First-principles data

Calculations on the reaction Si-N + HCl → Si-Cl + H-N of one molecule with one Si-N bond in a-SiCN:H with 21 at.% H (modeled as Si<sub>46</sub>N<sub>32</sub>C<sub>26</sub>H<sub>28</sub>) (at one 1.71 Å bond picked for a low transition state and as typical, with the attacked Si bonded to 1 H and 3 N, and the leaving N to 1 H and 2 Si at angles of 92° and 131° to the bond, in the product) with r2SCAN+rVV10 (remark: the glass is a bond-switching model; the attacked bond doesn't fully break) yield a distance between the attacked Si and the leaving N of 2.11 Å, an internuclear distance r between the attacked silicon and the chlorine of the attacking molecule of 2.11 Å, a distance between the Cl of the molecule and the transferred H of 2.63 Å and a distance d(N–H) between the leaving and transferred atoms of 1.02 Å. Calculations on interstitial F in non-crystalline In-Zn oxide of metal ratio In:Zn = 2:1 (at a site where it rests at charge -1 as a fluoride ion, with F bonded to Zn at 2.07 Å, In at 2.12 Å, Zn at 2.49 Å, Fermi level at the conduction band minimum, against ½F2) with HSE06 hybrid DFT (remark: a learned potential made the glass; not checked against measurements; one site in one model; includes a lasting rearrangement of the glass) yield a defect formation energy, q = -1 of -3.08 eV. With r2SCAN ΔSCF on r2SCAN+rVV10 geometries, we obtain for a surface Ta atom (bonded to 5 N, and to C of the adsorbate; 2.6 Å below the adsorbate-free surface's top heavy atom) beside reacted CF (split into C (on N and Ta) and F (on Ta)) on bare cubic TaN(100), distorted (coverage 0.65 per nm²) (remark: its lab check passed, but had no case like this; the thin slab distorts; the surface is metastable, as it has a lower form; the slab is probably too thin, so it may be 0.4 eV off; other products may be lower) a binding energy offset of the tantalum 4f7/2 photoemission peak from the substrate's own peak of -0.60 eV, a Ta 4f7/2 CLS in the initial-state approximation, relative to the substrate peak of -0.86 eV and a ΔBE_final(Ta 4f7/2) vs. substrate peak of 0.26 eV. With r2SCAN+rVV10, we obtain for the band of the bend of OH bonded to Si (mixed with the Si-O stretch of OH bonded to Si; motion of the slab's own bonds; the higher in wavenumber of 2 such; 4 modes per cell) at the reacting site before the step O-SiMe3* + Al2Me6 → O-Al2Me5* + SiMe4 (earlier: SiMe3(NMe2) binds at O-H and loses NMe2 as HNMe2) on α-cristobalite SiO2(101) with 4.9 single silanols per nm² (1.6 nm² cell) (remark: such values missed their lab check in r2SCAN+rVV10) a minimum harmonic wavenumber among the band's modes of 964 cm^-1 and a harmonic wavenumber of the highest mode in the band of 985 cm^-1. With r2SCAN meta-GGA, we obtain for the Ar<sub>i</sub> defect in macedonite (lead titanate) (remark: the guest may have taken a host atom's site) a shortest Ar–Ti bond length, q = +4 of 2.53 Å, a shortest Ar–O bond length, q = +2 of 2.52 Å and a shortest Ar–O bond length, q = 0 of 2.48 Å. Calculations on the gas-phase transition state for the protolysis WOCl<sub>4</sub> + CH<sub>3</sub>CH(CH<sub>3</sub>)OH → WO(CH<sub>3</sub>CH(CH<sub>3</sub>)O)Cl<sub>3</sub> + HCl (singlet path) with ωB97X-D3(BJ) yield an imaginary frequency ν‡ (absolute value) of 879 cm^-1 and an overall charge on the first reactant's atoms by Hirshfeld (stockholder) partitioning of -0.14 e. With optB88-vdW//rev-vdW-DF2, we obtain for the reaction CH3C(C)C(C)CH3* → 2 CH3CC* on Ru/Si-terminated CsCl-type RuSi(110) precovered with 14.4 Si per nm² (0.97 nm² cell) (remark: the same calculation in rev-vdW-DF2 missed its lab check on clean surfaces' barriers; the surface itself rearranges; the barrier may be too low, as DFT didn't follow the whole path) a reverse barrier referenced to the products adsorbed separately of 2.06 eV and a coverage-induced shift of the transition-state energy from its clean-surface value, both relative to the gas phase of 1.02 eV. Calculations on a Ga vacancy near the interface of Al2SiO5 on GaN(0001) (6.1 Å into the GaN from interface 1, the Ga face, (0001), of GaN against Al2SiO5, at a site bonded to 4 N, Fermi level at the VBM of GaN, against α-Ga) with HISS (remark: one site in one model; the defect moves or rebonds away from this site; not converged with the cell's size; an unsure charge correction; a hybrid's energy for a metal is a doubtful reference; not checked against measurements) yield a formation energy (q = +4) of 3.27 eV.